According to PBEsol, Mo1 N2 Ta3 (space group P3m1, no. 156) has a computed band gap of 0.00 eV.
At the RS-DDH level, CaBrF (space group F-43m) shows a computed band gap of 8.52 eV.